Calculated properties

- LaTa3O9 (space group P21/m): HSE06 net magnetization 0.00 μB/atom
- CuLaI (space group P-3m1, trigonal): r2SCAN+rVV10 formation energy per atom -0.90 eV/atom
- Cu2Y7Te2 (space group Imm2, orthorhombic), neutral Cu vacancy, Cu-rich: r2SCAN+rVV10 formation enthalpy 1.22 eV
- cubic FeVSb, neutral vanadium vacancy, V-rich: r2SCAN formation enthalpy 1.74 eV
- InAsS (space group Pnma, orthorhombic): HSE06 theoretical Eg (direct) 1.61 eV, theoretical band gap with SOC 1.56 eV
- HgBi4Se7 (space group C2/m, monoclinic): r2SCAN+rVV10 elongation of the equilibrium morphology 1.004, flatness of the equilibrium crystal shape 1.41, Wulff area ratio A_{hkl}/A_total for the dominant form 28 %, average surface energy of the equilibrium crystal shape 0.38 J/m², formation energy E_f of 5 nm NPs -0.303 eV/atom, sphericity of the Wulff shape 0.90
- CaFe2O4-type Y2SrO4, (001)-oriented surface: band alignment in G0W0 (on r2SCAN's bands) G₀W₀ ionization energy (IE) of the lowest-energy facet 6.96 eV, EA (G0W0) 0.91 eV
- Ba3Au4Sb4 (space group C2/m), (100) surface: r2SCAN+rVV10 surface energy per unit area 0.67 J/m²
- Sr6CdHfB6O18 (space group R-3, rhombohedral): HSE06 theoretical Eg (direct) 6.09 eV
- HfRhCu2 (space group P4/mmm): r2SCAN net magnetization 0.00 μB/atom
- Sn6RhSc2 (space group Cmmm, orthorhombic): r2SCAN net magnetization 0.00 μB/atom
- CuBe2GaTe4 (space group I-42m): the study of doping limits (r2SCAN, against HSE06's band edges) upper limit of the Fermi level under n-type doping, measured down from the CBM 0.75 eV, p-type doping limit relative to the valence band maximum 0.01 eV, max(n-type doping limit below CBM, p-type doping limit above VBM) 0.75 eV
- BaAs2Se4 (space group P21/c): HSE06 theoretical band-gap energy 1.59 eV
- La4ScTe5 (space group R-3m): r2SCAN atomic volume 32.4 Å³ per atom
- K3Cr(O2)4 (space group I-42m): HSE06 theoretical Eg (direct) 4.00 eV, crystal density 2.83 g/cc, energy above the lowest-energy combination of other phases 201 meV atom⁻¹; vs observed: density 2.89 g/cm³ (tetragonal)
- tetragonal BiOCl (space group P4/nmm): r2SCAN+rVV10 (on a learned potential's structures, which DFT didn't relax again where its forces were small, with any size correction from that potential's own relaxations) diffusion barrier of chlorine vacancies along the easiest route 0.762 eV
- TiHfC (space group C2/m, monoclinic): r2SCAN modulus of elasticity in shear 66 GPa, Young modulus 171 GPa
- Al10Ge2O19 (space group Pm, monoclinic): r2SCAN theoretical band-gap energy 3.14 eV
- Lu2MgS4 (space group Pnma): r2SCAN formation energy per atom -2.08 eV/atom
- Ba3In2WO9 (space group P-3m1), (10-12) surface: r2SCAN surface energy per unit area 1.13 J/m²
- Y2Si3 (space group Imm2): r2SCAN modulus of elasticity in shear 46 GPa, Young modulus 117 GPa
- GaCd2CuSe4 (space group I-42m, tetragonal): the study of doping limits (r2SCAN, against HSE06's band edges) upper limit of the Fermi level under n-type doping, measured down from the CBM 0.05 eV, p-type doping limit relative to the valence band maximum 0.46 eV
- AuY5Se4 (space group I4/m, tetragonal): r2SCAN bulk modulus B0 75 GPa
- Pd6Sr2As (space group C2/m, monoclinic): r2SCAN formation energy per atom -0.60 eV/atom